Calculated properties

At the LAK on r²SCAN geometries level, a Ga atom (bonded to 4 O; 3.87 Å from the defect) (the higher in coupling of 2 such) at an O vacancy holding one H (charge -1; as H on metal; the missing O was bonded to 3 Ga; nearest metals Ga at 1.6 Å, Ga at 1.8 Å, Ga at 2.1 Å, Ga at 3.4 Å and Ga at 3.4 Å) in amorphous Ga-Zn mixed oxide with a molar Ga-to-Zn ratio of 5:1 (remark: such values missed their lab check; a learned potential made the glass; metals trap two of the electrons, and in HSE06 such forms are almost never as stable as charge +1) shows a quadrupole coupling C_Q of ⁷¹Ga of 13.2 MHz. According to HSE06 (relaxed in HSE06), fluorine incorporated in place of oxygen in an amorphous oxide of In, Ga and Zn in the atomic ratio 2:2:1 (Fermi level at the conduction-band minimum, relative to ½F2 and ½O2) (remark: a learned potential made the glass; not checked against measurements; some sites trap no further electrons; some of its traps are shallow in r2SCAN, and may ionise in a larger cell) has a standard deviation over sites of the formation energy (charge -1) of 0.45 eV. According to HSE06-D3//r²SCAN+rVV10, HF adsorbed on β-Si3N4(0001) with 6.0 NH2 and 6.0 NH per nm² (coverage 0.67 per nm², intact) (remark: not checked against measurements) has an adsorption energy (negative if bound) of -0.72 eV. According to r²SCAN, an In atom (with a share of the trapped electrons; neighbours O at 2.14, 2.19, 2.19 and 2.36 Å; nearest metal Ga at 2.74 Å; 3.66 Å from the defect) at interstitial H (charge -1; as a hydroxyl; nearest metals In at 2.7 Å, In at 2.8 Å, In at 2.8 Å, Ga at 2.8 Å and Ga at 2.9 Å) in low-density amorphous structure of InGaZnO4 at 4.75 grams per cubic centimetre (remark: such values missed their lab check, which had only other elements; a learned potential made the glass; it may ionize in a larger cell; metals trap two of the electrons, and in HSE06 such forms are almost never as stable as charge +1; includes a lasting rearrangement of the glass) has a quadrupole coupling C_Q of ¹¹⁵In of -187 MHz and a field-gradient asymmetry η of 0.52. According to PBEsol, the band of the bend of AsH bonded to As and two Ga (the lower in wavenumber of 2 such; 4 modes per cell) on GaAs(100)-(2×2), ending in As dimers with one H each (1.3 nm² cell) has a harmonic wavenumber (intensity-weighted mean) of 521 cm-1. According to r²SCAN+rVV10, a 6-atom W cluster on monolayer 1T-PtSe2 (lowest heaped or upright form) has a shortest W-W distance within the cluster of 2.45 Å, a shortest distance to a surface Se atom of 2.44 Å, a net Bader charge on the cluster of 1.95 e, a net Hirshfeld spin moment on the cluster of 0.3 μB and an adhesion energy against the free cluster frozen in this shape (positive if bound) of 8.30 eV. According to rev-vdW-DF2, the reaction Ti(cyclo[CCHCHCHCHCH])* → Ti* + cyclo[CCHCHCHCHCH]* on Si-terminated TiSi(210) (axes b < c < a) (remark: this method missed its lab check) has an activation barrier from the adsorbed reactant of 2.17 eV. According to transition-state theory on r²SCAN+rVV10, one Cl2 molecule in phosphosilicate glass (PSG) with P:Si = 1:8 (Si32P4O74 model) (one amorphous cell, at the diffusion path's bottleneck, nearest atom 1.71 Å from its center in the gas-free matrix, minimum penetrant–matrix distance Cl–O 2.73 Å) (remark: not checked against measurements; the glass is a bond-switching model; the gas only turns or shifts at the saddle; uncertain by an order of magnitude or more; a real film may be far more permeable) has a log10 of the permeability in mol/(m s Pa) (that cell's, dilute gas, 25 °C) of -45.5, a log10 of the permeability in mol/(m s Pa) (that cell's, dilute gas, 200 °C) of -34.7, a log10 of the permeability in mol/(m s Pa) (that cell's, dilute gas, 400 °C) of -29.2 and a log10 of the permeability in mol/(m s Pa) (that cell's, dilute gas, 900 °C) of -23.5. At the ωB97M(2)//PBE0-D3(BJ) level, the gas-phase reaction SnH3 → SnH2 + H shows a bond dissociation enthalpy at 298 K of 204.7 kJ/mol. At the PBEsol ΔSCF on r²SCAN+rVV10 geometries level, an O atom (bonded to C and Si) of intact adsorbed Si(OEt)4 on clean NiAl(110) surface (coverage 1.08 × 10¹⁴ cm⁻²) (remark: its lab check passed, but had no case like this; partly dissociated, with a bond stretched by over 18%; the hole is probably overscreened in this small cell) shows a core-level O 1s binding energy (from the Fermi level, calibrated to one measured line) of 532.25 eV. According to ωB97X-D3(BJ), gaseous RhH(CH3O)Cp has a dipole moment of 3.16 D. According to TASK on r²SCAN geometries, SnO2:Ta (P42/mnm, 6.25% of the Sn sublattice, [Ta] = 1.7×10²¹ cm⁻³) (without spin-orbit coupling, periodic arrangement of neutral dopant atoms, undoped bulk r2SCAN cell dimensions) (remark: not checked against measurements; dopant states pin the Fermi level, so the carrier count is an estimate) has a mean energy of the lowest Ta d level in the conduction band (above the valence band edge) of 4.15 eV, a bottom of the lowest Ta d level in the conduction band (above the valence band edge) of 3.88 eV, a top of the lowest Ta d level in the conduction band (above the valence band edge) of 4.22 eV, a filling of the lowest Ta d level in the conduction band of 10 % and a share on Ta of the lowest Ta d level in the conduction band of 60 %. At the r²SCAN + Landauer transport level, the D513 Ni2Al3(11-20) / 7 atomic planes of N-terminated rock-salt TiN(111) / D513 Ni2Al3(11-20) junction (stack listed bottom to top, 3:14:3 surface unit cells, maximum strain 4.1%, twist between close-packed rows of successive crystals 17° then 17°) (remark: this method missed its lab check on sharp joins of pure metals; an idealized interface; it has moments that may be an artifact; a lower structure may exist) shows a specific resistance of 6.70 fΩ m², a mean electron reflection probability of 78.8 % and a Landauer conductance per area of 0.1177 ×10¹⁵ S/m². At the r²SCAN level, a Zn atom (bonded to 4 O; to 5 O without the defect; 2.34 Å from the defect) at an O vacancy (charge 0; the missing O was bonded to 2 In and 2 Zn; nearest metals Zn at 2.1 Å, In at 2.3 Å, Zn at 2.3 Å, In at 2.5 Å and Zn at 2.9 Å) in amorphous In-Ga-Zn oxide (In:Ga:Zn = 5:1:6) (remark: such values missed their lab check; a learned potential made the glass; it may ionize in a larger cell) shows a quadrupole coupling C_Q of ⁶⁷Zn of 45.6 MHz and a field-gradient asymmetry η of 0.36. According to r²SCAN, the Mo/W(4 ML)/Mo heterostructure with all layers bcc (110) (bottom-up, ≤ 0.4% lattice strain, aligned close-packed directions) (remark: an idealized interface) has an interlayer spacing (between the lower Mo and the W) of 2.24 Å and a shortest Mo-W distance (between the lower Mo and the W) of 2.74 Å. According to PBEsol on r²SCAN geometries, glide on (01-11) with slip vector 1/3[11-2-3] in TiB2 in No. 191 (interlayer distance across the slip plane: 1.35 Å) (remark: not checked against measurements) has a unstable stacking fault energy (relaxed only along the normal) of 4441 mJ/m². At the HSE06+D3(BJ)//r²SCAN+rVV10 level, a single Fe atom adsorbed on monolayer MoS2 (remark: the same calculation in r2SCAN+rVV10 missed its lab check on metal adatoms) shows an adsorption energy from the free atom (negative if bound) of -1.181 eV. At the r²SCAN-D4/SMD//B3LYP-D4 level, Ge-H scission by HF (aq., Ge(SiH3)(OH)2-H cluster for SiGe) (direct mechanism with no adduct intermediate, 3 additional explicit waters, etchant concentration 1 mol/L) (remark: this method missed its lab check; the change with temperature is unreliable; a lower path may exist; ωB97M-V's barriers for Ge and SiGe are far above those from measured etch rates) shows a log10 of the Eyring rate per bond in s⁻¹ (80 °C, 1 mol/L of etchant) of -1.7. According to r²SCAN+rVV10, an As dangling bond (backed by one Al, one Ga and one In) near the interface of Al2O3 on As-terminated In0.5Ga0.5As(001) (1.0 Å into the In0.5Ga0.5As from interface 2, the lower As-terminated (001) face of In0.5Ga0.5As against Al2O3, total charge 0, reaction: As-H + H′2 → As-H′ + HH′) (remark: one path at one site in one model; an end point may not be fully relaxed; not checked against measurements) has a reaction energy (final less initial state) of 0.00 eV. At the transition-state theory on optB88-vdW//r²SCAN+rVV10 (no better than guessing on published processes) level, the initial uptake of HfCl4 after the inhibitor aniline (100 Pa; a layer with a one-molecule gap in each cell wherever it stays) on Cu2O(100) (native Cu oxide model, 5.6 bridging OH/nm²) vs. a-SiO2 (4.1 OH/nm²) (precursor supplied at 10 Pa) (remark: r2SCAN+rVV10 missed its lab check on sticking probabilities; first steps on ideal surfaces, not a film's selectivity; one patch of a glass that a learned potential made; the slab has a lower form; this approach missed its lab check on selectivity; uptake on oxidised Cu may be too low) shows a log10 of the uptake rate on oxidised Cu over that on SiO2 (150 °C) of 0.0, a log10 of the uptake rate on oxidised Cu over that on SiO2 (250 °C) of -0.1 and a log10 of the uptake rate on oxidised Cu over that on SiO2 (350 °C) of -0.2. According to HSE06 + Boltzmann transport with a constant mean free path, Ir6Sn5B2 in No. 189 (r2SCAN-relaxed structure) (remark: the same calculation in r2SCAN missed its lab check) has an apparent carrier density from the size of the mean Hall coefficient at 295 K of 3.20 ×10²² cm⁻³ and a Hall mobility at 295 K per nm of mean free path of 0.676 cm²/(V s). According to r²SCAN, a Zn_Rh center in fcc Rh (remark: the same calculation in PBEsol missed its lab check) has a relaxation volume of -0.2 Å³, a slope of the formation energy with tensile biaxial strain in the (111) plane of 5 meV/% and a slope of the formation energy with tensile strain under uniaxial stress along [100] of 1 meV/%. According to rev-vdW-DF2, the bond scission of adsorbed SiHCl that gives SiCl* and H* on iridium (111) (remark: not checked against measurements) has a reaction energy (each species adsorbed separately) of -0.73 eV. According to transition-state theory on HSE06-D3(BJ)//r²SCAN+rVV10, the reaction [C6H6N]* + Ru(tmm)(CO)3 → [C6H6N]Ru(tmm)(CO)2* + CO (Ru(tmm)(CO)3 = tricarbonyl(trimethylenemethane)ruthenium) at a full inhibitor layer of aniline (bound by aniline + OH* → C6H6N* + H2O; 3.9 per nm²), less one molecule per cell, on a-Ta2O5 (4.7 OH/nm²) (1.27 nm² surface unit cell, gas-phase pressure of 10 Pa) (remark: not checked against measurements; from a constrained structure, not a true saddle; one patch of a glass that a learned potential made; the slab has a lower form; with estimated vibrations) has a log10 of the net rate per site in s⁻¹, ignoring competing reactions (150 °C) of -23.2, a log10 of the net rate per site in s⁻¹, ignoring competing reactions (250 °C) of -19.0 and a log10 of the net rate per site in s⁻¹, ignoring competing reactions (350 °C) of -16.2.